According to r2SCAN, Hf on Ga's site near the interface of amorphous Al2O3 on amorphous InGa3Zn2O8 (0.2 Å into the amorphous InGa3Zn2O8 from interface 1, at a site bonded to 4 O) (remark: one site in one model; shallow levels aren't counted) has a stable charge across the gap of amorphous InGa3Zn2O8 of 1 e.
According to HSE06, C on O's site near the interface of amorphous HfO2 on amorphous InGa3Zn2O8 (0.1 Å into the amorphous HfO2 from interface 1) (remark: one site in one model; shallow levels aren't counted; includes a wider rearrangement of the stack) has a stable charge across the gap of amorphous InGa3Zn2O8 of 6 e.